Simulation summary

When ordered GdAs0.2Sb0.8 (space group I4/mmm) (on the lattice of Y5AsSb4) is calculated with PBEsol, the DOS near EF (about ±0.2 eV) is 0.146 states/eV per atom, the spin polarization near the Fermi level is 17.19 % and the maximum atom-resolved spin moment is 6.794 μ_B.
We ran HSE06 on Zn2SnPbSb4 (space group I-4) (at 1.5 GPa) and found that its volume per atom is 31 A^3/atom.
We ran PET-OMAD-S (machine-learned potential) on InGa2Sb2As (space group Imm2) and found that its GH is 25.51 GPa, its polycrystalline Young's modulus (Hill) is 65.37 GPa, its Poisson's ratio νH in the Hill approximation is 0.281, its hardness (Vickers, empirical estimate) is 3.852 GPa, its polycrystalline longitudinal sound velocity is 3.871 km/s and its isotropic aggregate VS is 2.135 km/s.
We ran MACE-MPA-0 (machine-learned potential) on LuScGe2 (space group Amm2) and found that its formation energy from the elements is -0.8 eV per atom.
When Cu2Al2SSe3 (space group C2) is calculated with r2SCAN50, the computed minimum direct band gap is 5.407 eV.
We ran r2SCAN on Ti2CoGe (space group F-43m) and found that its lowest zone-center optical phonon frequency (negative if imaginary) is 184.7 cm^-1.
When Al2CO (space group P-4m2) (+3% biaxial strain in the (001) plane) is calculated with r2SCAN, the out-of-plane strain ε⊥ for the (001) orientation is -4.319 %.
When Cd3Hg2S4Te (space group Imm2) (at 2 GPa) is calculated with r2SCAN, the computed minimum direct band gap is 0.344 eV.
We ran LDA on MgRuPb2O6 (space group C2/m) and found that its net magnetization is 0.0 μB per atom.
When TiCoAg (space group I4mm) is calculated with r2SCAN, the DOS near EF (about ±0.2 eV) is 0.529 states/eV per atom and the average electron speed at the Fermi level is 2.587 10⁵ m/s.
When SrRhO6I (space group P312) is calculated with PBEsol, the εs is 10.
We ran PET-MAD-S 1.6 (machine-learned potential) on SrPdF6 (space group Fm-3m) (+3% biaxial strain in the (001) plane) and found that its volume per atom is 21 A^3/atom.
We ran PBEsol on Re2NiSn3 (space group Cmmm) and found that its DOS near EF (about ±0.4 eV) is 0.548 states/eV per atom and its ω_max(Γ) of the simulation cell is 223.2 cm^-1.
We ran HSE06 on WAlO4 (space group C2/m) (+1% biaxial strain in the (010) plane, other dimensions held) and found that its computed band-gap energy is 2.3 eV.
We ran PBEsol on Fr2ZnF5 (space group P4/mmm) (remark: doubtful: the average over energy may be far from the value at the Fermi level itself, and can even change the other way) and found that its DOS near EF (about ±0.2 eV) is 0.889 states/eV per atom.
We ran WC+SOC on Sc3Sb2Se (space group P-3m1) (on the lattice of Y3Sb2Se) and found that its DOS near EF (about ±0.2 eV) is 0.515 states/eV per atom.